Relaxed structures from a DFT study of interstitial B at the 30° Shockley partial in C (Fd-3m)

They can include metastable forms and reference structures, such as a clean host or a free molecule. Learned potentials proposed many of the starting structures, and made any amorphous part.

The defect in the dipole's cell (BC576, charge -1), relaxed in r2SCAN:
577
Lattice="13.4648 -12.3769 0.6472 12.7765 12.3769 -0.4994 0 0 10.0687" pbc="T T T"
C 7.863 4.35 -0.151
C 7.867 5.907 -0.16
C 10.815 3.852 -0.052
C 15.18 3.862 -0.053
C 16.62 4.384 -0.087
C 16.611 5.914 -0.09
C 9.341 6.425 -0.089
C 18.056 6.432 -0.133
C 9.367 7.976 -0.056
C 9.402 1.783 -0.024
C 13.772 1.802 0
C 10.848 2.31 -0.018
C 12.269 4.368 -0.042
C 12.261 5.909 -0.044
C 13.715 6.422 -0.043
C 13.727 7.961 -0.022
C 10.846 8.485 -0.009
C 15.176 8.471 -0.036
C 15.202 10.01 0.003
C 8.115 -0.292 0.132
C 9.506 0.238 0.073
C 10.924 10.032 0.065
C 12.367 10.545 0.069
C 8.14 -1.854 0.204
C 18.402 -4.363 0.311
C 6.736 -3.942 0.31
C 6.735 -2.455 0.302
C 5.282 -4.429 0.373
C 19.933 -3.911 0.446
C 20.12 -2.408 0.455
C 3.856 -1.86 0.474
C 3.888 -0.281 0.567
C 2.509 0.251 0.633
C 21.539 -1.818 0.743
C 2.631 1.816 0.748
C 25.895 -0.26 0.785
C 24.477 0.273 0.824
C 4.13 2.317 0.809
C 21.547 -0.231 0.908
C 4.162 3.862 0.867
C 21.673 2.391 0.994
C 21.682 3.912 1.007
C 5.646 4.355 0.983
C 20.239 1.893 1.096
C 8.611 3.838 1.148
C 18.789 4.408 1.098
C 18.783 5.929 1.1
C 7.142 6.415 1.076
C 6.027 -0.437 1.204
C 18.924 -0.239 1.239
C 7.183 1.744 1.158
C 15.947 1.811 1.228
C 8.64 2.293 1.19
C 17.378 2.336 1.175
C 13.003 3.855 1.223
C 17.352 3.875 1.155
C 10.074 4.363 1.188
C 14.45 4.371 1.21
C 10.07 5.909 1.187
C 14.44 5.908 1.207
C 11.535 6.422 1.216
C 15.887 6.423 1.184
C 11.554 7.965 1.244
C 15.893 7.954 1.199
C 14.572 -0.255 1.313
C 11.654 0.253 1.325
C 16.005 0.268 1.276
C 11.591 1.796 1.263
C 13.034 2.315 1.251
C 13.015 8.479 1.254
C 13.061 10.023 1.306
C 14.507 10.537 1.297
C 11.756 -10.537 1.397
C 13.21 -10.025 1.395
C 13.241 -8.482 1.432
C 14.702 -7.973 1.447
C 11.784 -4.375 1.445
C 13.228 -3.859 1.432
C 13.19 -2.317 1.396
C 17.625 -2.31 1.423
C 10.283 -1.815 1.412
C 14.629 -1.8 1.38
C 19.124 -1.785 1.435
C 10.224 -0.271 1.356
C 7.347 0.202 1.352
C 20.236 0.413 1.443
C 10.35 -7.958 1.471
C 10.352 -6.426 1.478
C 14.712 -6.429 1.462
C 11.798 -5.912 1.457
C 16.177 -5.918 1.491
C 16.169 -4.371 1.472
C 8.884 -3.882 1.492
C 17.64 -3.852 1.509
C 8.858 -2.345 1.461
C 19.125 -6.46 1.628
C 7.456 -5.937 1.556
C 7.45 -4.417 1.553
C 6.01 -1.909 1.551
C 20.628 -4.421 1.727
C 4.56 -3.916 1.659
C 4.576 -2.393 1.676
C 4.74 0.213 1.799
C 22.117 -3.89 1.851
C 1.791 -0.27 1.877
C 0.374 0.261 1.917
C 22.203 -2.336 1.955
C 23.67 -1.826 1.985
C 23.759 -0.253 2.072
C 22.374 0.278 2.127
C 4.866 1.765 2.063
C 22.396 1.856 2.203
C 6.386 2.246 2.308
C 19.508 2.441 2.342
C 6.387 3.819 2.293
C 19.504 3.931 2.341
C 20.959 4.423 2.287
C 18.101 1.838 2.425
C 7.864 4.345 2.372
C 16.624 4.381 2.428
C 7.865 5.9 2.363
C 16.613 5.913 2.425
C 9.338 6.422 2.435
C 18.058 6.431 2.383
C 16.733 -0.247 2.55
C 18.132 0.267 2.477
C 9.393 1.781 2.498
C 13.776 1.802 2.515
C 10.844 2.308 2.501
C 15.213 2.321 2.487
C 10.812 3.851 2.467
C 15.182 3.86 2.463
C 12.268 4.367 2.477
C 12.26 5.909 2.476
C 13.715 6.422 2.475
C 9.358 7.973 2.467
C 13.728 7.963 2.497
C 10.832 8.484 2.512
C 15.181 8.474 2.482
C 15.216 10.016 2.521
C 13.917 -10.548 2.64
C 12.451 -1.804 2.642
C 16.847 -1.793 2.645
C 12.399 -0.26 2.589
C 9.466 0.24 2.604
C 13.832 0.259 2.563
C 10.884 10.031 2.577
C 12.346 10.546 2.587
C 11.053 -10.012 2.68
C 15.388 -10.034 2.661
C 11.071 -8.474 2.711
C 15.424 -8.492 2.708
C 12.521 -7.965 2.7
C 12.526 -6.426 2.711
C 9.626 -5.918 2.749
C 13.98 -5.914 2.713
C 9.614 -4.387 2.738
C 13.967 -4.372 2.698
C 11.051 -3.865 2.703
C 15.422 -3.858 2.705
C 11.018 -2.325 2.67
C 15.388 -2.316 2.653
C 8.117 -1.835 2.725
C 8.023 -0.301 2.66
C 16.899 -7.989 2.756
C 8.182 -6.438 2.79
C 16.911 -6.437 2.771
C 18.384 -5.928 2.841
C 18.385 -4.365 2.817
C 6.717 -3.9 2.831
C 6.702 -2.354 2.824
C 5.279 -4.421 2.891
C 19.871 -3.848 2.901
C 19.877 -2.275 2.855
C 3.892 -1.859 2.99
C 3.993 -0.301 3.071
C 2.556 0.247 3.133
C 21.427 -1.785 3.16
C 20.272 0.419 3.159
C 25.878 -0.261 3.313
C 21.59 -0.227 3.341
C 2.642 1.811 3.26
C 4.135 2.309 3.321
C 24.458 0.269 3.351
C 4.163 3.86 3.38
C 20.257 1.895 3.523
C 21.679 2.393 3.49
C 21.686 3.914 3.517
C 5.645 4.356 3.498
C 18.788 4.41 3.623
C 18.783 5.93 3.623
C 7.122 6.441 3.576
C 18.963 -0.212 3.718
C 7.16 1.737 3.685
C 15.945 1.811 3.745
C 8.632 2.287 3.711
C 17.375 2.338 3.694
C 8.604 3.836 3.668
C 13.003 3.855 3.739
C 17.351 3.877 3.674
C 10.07 4.363 3.708
C 14.449 4.372 3.725
C 10.064 5.912 3.707
C 14.439 5.908 3.723
C 11.53 6.424 3.734
C 15.886 6.423 3.7
C 15.892 7.953 3.717
C 14.568 -0.255 3.832
C 11.656 0.253 3.833
C 15.999 0.266 3.798
C 11.592 1.796 3.777
C 13.034 2.315 3.765
C 11.543 7.968 3.762
C 13.008 8.48 3.771
C 13.048 10.023 3.818
C 14.504 10.538 3.809
C 11.75 -10.54 3.917
C 13.207 -10.025 3.914
C 13.226 -3.859 3.946
C 13.189 -2.317 3.905
C 10.284 -1.815 3.922
C 14.628 -1.801 3.888
C 10.23 -0.27 3.862
C 7.269 0.201 3.937
C 13.238 -8.483 3.95
C 10.351 -7.957 3.986
C 14.7 -7.973 3.965
C 10.353 -6.426 3.995
C 14.709 -6.429 3.978
C 11.798 -5.913 3.974
C 16.173 -5.918 4.007
C 11.783 -4.375 3.961
C 16.162 -4.369 3.987
C 8.885 -3.883 4.003
C 17.628 -3.847 4.024
C 8.86 -2.345 3.972
C 17.595 -2.295 3.953
C 19.077 -1.748 3.976
C 19.117 -6.455 4.141
C 7.456 -5.936 4.064
C 7.45 -4.417 4.06
C 20.593 -4.367 4.219
C 4.556 -3.92 4.181
C 4.567 -2.4 4.212
C 5.985 -1.906 4.162
C 22.078 -3.866 4.358
C 22.108 -2.314 4.443
C 1.8 -0.271 4.382
C 4.66 0.22 4.382
C 0.381 0.26 4.422
C 23.609 -1.814 4.489
C 5.971 -0.434 4.527
C 23.695 -0.249 4.6
C 4.844 1.775 4.592
C 22.252 0.297 4.653
C 22.355 1.855 4.721
C 6.378 2.258 4.828
C 6.38 3.826 4.81
C 20.961 4.417 4.802
C 18.112 1.837 4.937
C 19.536 2.35 4.856
C 19.521 3.895 4.853
C 7.857 4.356 4.885
C 16.618 4.388 4.941
C 7.852 5.921 4.875
C 16.611 5.916 4.94
C 18.056 6.433 4.899
C 18.204 0.303 4.991
C 9.401 1.782 5.011
C 13.77 1.803 5.03
C 10.847 2.311 5.016
C 15.205 2.325 5.001
C 10.813 3.852 4.983
C 15.179 3.863 4.977
C 12.268 4.369 4.993
C 12.259 5.91 4.991
C 9.324 6.437 4.95
C 13.714 6.422 4.991
C 9.328 7.995 4.986
C 13.725 7.962 5.012
C 10.813 8.493 5.025
C 15.175 8.471 4.998
C 15.201 10.011 5.038
C 12.39 -0.26 5.104
C 16.751 -0.24 5.054
C 9.506 0.238 5.107
C 13.821 0.259 5.077
C 10.852 10.036 5.086
C 12.333 10.548 5.094
C 13.919 -10.55 5.154
C 11.036 -10.019 5.198
C 15.389 -10.037 5.176
C 11.064 -8.478 5.228
C 15.423 -8.494 5.223
C 12.517 -7.968 5.217
C 12.523 -6.428 5.228
C 13.976 -5.916 5.229
C 13.96 -4.373 5.213
C 11.05 -3.864 5.22
C 15.408 -3.858 5.218
C 11.015 -2.324 5.185
C 15.362 -2.311 5.16
C 8.14 -1.854 5.238
C 12.446 -1.804 5.156
C 16.799 -1.786 5.15
C 8.115 -0.292 5.167
C 16.897 -7.991 5.272
C 8.18 -6.436 5.306
C 16.905 -6.439 5.287
C 9.625 -5.918 5.266
C 9.612 -4.386 5.255
C 18.363 -4.362 5.33
C 6.737 -3.942 5.344
C 6.736 -2.455 5.337
C 19.819 -2.243 5.346
C 18.375 -5.927 5.356
C 5.282 -4.429 5.407
C 19.839 -3.825 5.406
C 3.856 -1.859 5.508
C 3.888 -0.281 5.601
C 21.354 -1.758 5.707
C 2.508 0.251 5.667
C 25.882 -0.261 5.815
C 2.629 1.815 5.782
C 4.129 2.316 5.843
C 21.506 -0.212 5.931
C 24.463 0.269 5.855
C 4.157 3.861 5.901
C 21.667 2.394 6.024
C 21.681 3.915 6.038
C 5.64 4.357 6.015
C 20.227 1.91 6.132
C 18.786 4.417 6.13
C 18.782 5.933 6.133
C 7.109 6.451 6.092
C 6.027 -0.437 6.238
C 7.182 1.745 6.192
C 8.638 2.295 6.224
C 17.363 2.365 6.197
C 8.607 3.843 6.18
C 17.345 3.89 6.181
C 10.071 4.367 6.221
C 14.449 4.372 6.242
C 10.063 5.916 6.219
C 14.44 5.909 6.24
C 11.529 6.427 6.247
C 15.887 6.423 6.217
C 15.893 7.955 6.232
C 14.558 -0.25 6.338
C 18.867 -0.184 6.286
C 15.985 0.278 6.301
C 11.591 1.796 6.296
C 15.937 1.822 6.253
C 13.033 2.315 6.283
C 13.002 3.856 6.256
C 11.543 7.972 6.274
C 13.007 8.481 6.283
C 13.047 10.025 6.33
C 14.501 10.538 6.324
C 11.751 -10.539 6.428
C 13.207 -10.027 6.428
C 13.182 -2.316 6.421
C 17.519 -2.294 6.431
C 10.283 -1.815 6.446
C 14.612 -1.797 6.401
C 18.965 -1.764 6.437
C 10.224 -0.271 6.389
C 7.347 0.203 6.386
C 11.653 0.253 6.358
C 13.237 -8.485 6.466
C 10.349 -7.957 6.504
C 14.698 -7.976 6.481
C 10.352 -6.426 6.512
C 14.705 -6.433 6.495
C 11.797 -5.913 6.491
C 16.163 -5.925 6.524
C 11.783 -4.375 6.478
C 16.144 -4.376 6.501
C 8.885 -3.882 6.526
C 13.224 -3.859 6.463
C 17.588 -3.857 6.531
C 8.859 -2.345 6.495
C 20.211 0.437 6.491
C 7.456 -5.935 6.589
C 7.45 -4.416 6.587
C 6.011 -1.909 6.586
C 19.106 -6.455 6.659
C 20.56 -4.352 6.737
C 4.56 -3.916 6.692
C 4.577 -2.393 6.71
C 4.74 0.213 6.833
C 22.05 -3.846 6.895
C 1.788 -0.27 6.908
C 0.37 0.26 6.948
C 22.07 -2.297 7.011
C 23.606 -1.811 7.009
C 23.744 -0.246 7.102
C 4.865 1.765 7.097
C 22.369 0.303 7.157
C 22.394 1.868 7.23
C 6.386 2.248 7.341
C 6.384 3.823 7.325
C 20.958 4.427 7.32
C 18.072 1.886 7.439
C 19.497 2.462 7.371
C 19.501 3.944 7.374
C 7.86 4.355 7.397
C 7.858 5.918 7.385
C 18.058 6.432 7.418
C 18.074 0.367 7.473
C 9.393 1.782 7.531
C 13.773 1.804 7.549
C 10.844 2.309 7.534
C 15.208 2.326 7.521
C 10.812 3.852 7.499
C 15.18 3.863 7.497
C 12.267 4.368 7.509
C 16.621 4.386 7.462
C 12.259 5.91 7.506
C 16.612 5.916 7.46
C 9.331 6.434 7.461
C 13.715 6.423 7.507
C 9.347 7.991 7.495
C 13.727 7.964 7.527
C 10.828 8.492 7.536
C 15.18 8.474 7.513
C 12.397 -0.259 7.623
C 16.693 -0.218 7.57
C 9.467 0.24 7.638
C 13.827 0.261 7.596
C 10.883 10.038 7.6
C 15.213 10.016 7.551
C 12.344 10.548 7.606
C 13.913 -10.55 7.673
C 11.051 -10.007 7.711
C 15.384 -10.037 7.695
C 11.071 -8.472 7.744
C 15.419 -8.497 7.742
C 12.52 -7.964 7.735
C 12.525 -6.426 7.746
C 13.976 -5.914 7.748
C 13.961 -4.373 7.734
C 11.052 -3.864 7.738
C 15.408 -3.855 7.738
C 19.442 -2.372 7.695
C 11.019 -2.324 7.704
C 15.343 -2.307 7.676
C 12.45 -1.803 7.676
C 16.758 -1.781 7.661
C 8.024 -0.301 7.695
C 16.889 -7.996 7.791
C 16.895 -6.452 7.807
C 8.183 -6.435 7.824
C 9.626 -5.917 7.783
C 9.615 -4.386 7.772
C 8.118 -1.835 7.76
C 18.352 -5.948 7.877
C 5.279 -4.42 7.925
C 18.324 -4.408 7.85
C 6.717 -3.899 7.866
C 19.727 -3.843 7.895
C 6.702 -2.354 7.858
C 3.89 -1.859 8.022
C 3.993 -0.301 8.104
C 20.265 0.437 8.15
C 2.555 0.246 8.165
C 25.879 -0.259 8.341
C 2.641 1.811 8.293
C 21.554 -1.656 8.413
C 21.625 -0.164 8.403
C 24.461 0.273 8.383
C 4.135 2.309 8.355
C 4.162 3.859 8.415
C 20.248 1.904 8.547
C 21.677 2.399 8.524
C 5.645 4.356 8.532
C 18.869 -0.137 8.639
C 21.685 3.917 8.552
C 7.131 6.438 8.604
C 18.77 -1.587 8.713
C 7.161 1.738 8.718
C 8.632 2.289 8.743
C 17.368 2.351 8.729
C 8.605 3.838 8.697
C 17.348 3.883 8.713
C 10.072 4.363 8.737
C 18.787 4.413 8.66
C 10.067 5.911 8.734
C 18.782 5.932 8.66
C 15.886 6.422 8.735
C 15.988 0.275 8.834
C 11.593 1.797 8.812
C 15.94 1.818 8.783
C 13.034 2.315 8.801
C 13.003 3.855 8.773
C 14.449 4.372 8.76
C 14.439 5.908 8.758
C 11.533 6.424 8.763
C 11.552 7.968 8.79
C 15.891 7.953 8.751
C 13.013 8.48 8.8
C 13.056 10.024 8.846
C 14.507 10.538 8.839
C 11.749 -10.536 8.95
C 13.206 -10.024 8.948
C 13.187 -2.315 8.947
C 14.621 -1.796 8.93
C 10.231 -0.27 8.897
C 14.562 -0.251 8.87
C 11.657 0.253 8.869
C 13.238 -8.483 8.985
C 10.352 -7.955 9.021
C 14.699 -7.974 9
C 10.353 -6.425 9.03
C 14.708 -6.429 9.015
C 11.798 -5.912 9.009
C 16.169 -5.919 9.045
C 11.784 -4.374 8.997
C 16.158 -4.367 9.031
C 8.885 -3.882 9.038
C 13.227 -3.858 8.984
C 8.861 -2.345 9.007
C 17.5 -2.265 8.972
B 20.161 -1.949 9.049
C 10.285 -1.815 8.958
C 7.27 0.202 8.97
C 7.456 -5.936 9.1
C 7.45 -4.417 9.095
C 17.619 -3.841 9.066
C 19.117 -6.457 9.174
C 4.556 -3.92 9.215
C 4.566 -2.4 9.246
C 5.985 -1.906 9.196
C 20.61 -4.383 9.266
C 22.119 -3.857 9.394
C 1.802 -0.271 9.415
C 4.66 0.219 9.416
C 22.285 -2.288 9.543
C 0.384 0.26 9.455
C 23.701 -1.814 9.553
C 5.971 -0.434 9.561
C 23.723 -0.24 9.641
C 4.844 1.774 9.626
C 22.276 0.323 9.7
C 22.362 1.866 9.765
C 6.384 3.824 9.844
C 20.961 4.415 9.838
C 6.379 2.258 9.862
C 19.538 2.341 9.889
C 19.522 3.89 9.89
C 18.204 0.292 10.005
C 18.116 1.828 9.974
C 15.208 2.323 10.041
C 12.392 -0.26 10.143
C 16.755 -0.241 10.095
C 13.824 0.259 10.118
C 13.92 -10.548 10.188
C 11.04 -10.012 10.234
C 15.391 -10.036 10.21
C 11.017 -2.324 10.223
C 15.37 -2.309 10.218
C 12.45 -1.804 10.196
C 16.808 -1.784 10.207
C 11.067 -8.475 10.263
C 15.425 -8.492 10.258
C 12.519 -7.965 10.253
C 16.9 -7.99 10.307
C 8.18 -6.437 10.342
C 12.525 -6.426 10.264
C 16.912 -6.437 10.323
C 9.625 -5.918 10.301
C 13.978 -5.914 10.266
C 9.612 -4.386 10.29
C 13.965 -4.372 10.254
C 11.051 -3.864 10.256
C 15.416 -3.855 10.262
C 18.389 -5.926 10.393
